When hexagonal HgZnS<sub>2</sub> (P6<sub>3</sub>mc, #186) is calculated with r2SCAN, the minimum optical phonon frequency ω<sub>min</sub> at the Γ point (imaginary modes negative) is 26.01 cm^-1.

We ran PET-OMAD-S (machine-learned potential) on monoclinic Mg<sub>2</sub>Si<sub>2</sub>SbPAs<sub>2</sub> (C2, #5) and found that its minimum optical phonon frequency ω<sub>min</sub> at the Γ point (imaginary modes negative) is 65.14 cm^-1.

We ran optB88-vdW on orthorhombic CdAlH<sub>5</sub> (Immm, #71) and found that its minimum optical phonon frequency ω<sub>min</sub> at the Γ point (imaginary modes negative) is -181.0 cm^-1.

We ran rVV10 on triclinic C<sub>8</sub>H<sub>6</sub>BrN<sub>3</sub>O<sub>2</sub> (P-1, #2) (at 2 GPa) and found that its minimum optical phonon frequency ω<sub>min</sub> at the Γ point (imaginary modes negative) is 52.27 cm^-1.

When cubic MoPd<sub>12</sub> (Im-3, #204) is calculated with PET-OMat-S (machine-learned potential), the minimum optical phonon frequency ω<sub>min</sub> at the Γ point (imaginary modes negative) is 80.04 cm^-1.

We ran r2SCAN on cubic UAl<sub>3</sub> (Pm-3m, #221) (remark: not the ground state; doubtful) and found that its minimum optical phonon frequency ω<sub>min</sub> at the Γ point (imaginary modes negative) is 169.4 cm^-1.

We ran SevenNet-0 (machine-learned potential) on orthorhombic Pt<sub>3</sub>Ni<sub>2</sub>GeSi<sub>4</sub> (Amm2, #38) (remark: doubtful: it relaxed to a cell whose proportions differ from the given one's by over 8%) and found that its minimum optical phonon frequency ω<sub>min</sub> at the Γ point (imaginary modes negative) is -46.37 cm^-1.

When tetragonal Ir<sub>3</sub>Cu<sub>5</sub> (P4mm, #99) is calculated with SevenNet-l3i5 (machine-learned potential), the minimum optical phonon frequency ω<sub>min</sub> at the Γ point (imaginary modes negative) is 89.42 cm^-1.

When rhombohedral In<sub>5</sub>Ga<sub>2</sub>AsSb<sub>6</sub> (R3m, #160) is calculated with PET-OMat-S (machine-learned potential), the minimum optical phonon frequency ω<sub>min</sub> at the Γ point (imaginary modes negative) is 19.00 cm^-1.

We ran PBEsol on SrPd3B (Imma) and found that its minimum optical phonon frequency ω<sub>min</sub> at the Γ point (imaginary modes negative) is 55.62 cm^-1.

We ran PBEsol on trigonal MgHgS<sub>2</sub> (P3m1, #156) and found that its minimum optical phonon frequency ω<sub>min</sub> at the Γ point (imaginary modes negative) is 45.23 cm^-1.

We ran PET-OMat-S (machine-learned potential) on tetragonal La<sub>5</sub>YSe<sub>4</sub> (I4/m, #87) and found that its minimum optical phonon frequency ω<sub>min</sub> at the Γ point (imaginary modes negative) is 18.46 cm^-1.

When tetragonal Sc<sub>4</sub>AsSe<sub>3</sub> (I4/mmm, #139) is calculated with SevenNet-0 (machine-learned potential), the minimum optical phonon frequency ω<sub>min</sub> at the Γ point (imaginary modes negative) is 63.16 cm^-1.

When monoclinic FeCo<sub>4</sub>Sn (C2/m, #12) is calculated with MACE-MPA-0 (machine-learned potential), the minimum optical phonon frequency ω<sub>min</sub> at the Γ point (imaginary modes negative) is 111.2 cm^-1.

When monoclinic AlPSe (P2<sub>1</sub>/m, #11) is calculated with rev-vdW-DF2, the minimum optical phonon frequency ω<sub>min</sub> at the Γ point (imaginary modes negative) is 87.64 cm^-1.

We ran PET-OMat-S (machine-learned potential) on monoclinic Sr<sub>2</sub>Cu<sub>2</sub>TiSe<sub>5</sub> (C2/m, #12) and found that its minimum optical phonon frequency ω<sub>min</sub> at the Γ point (imaginary modes negative) is -74.29 cm^-1.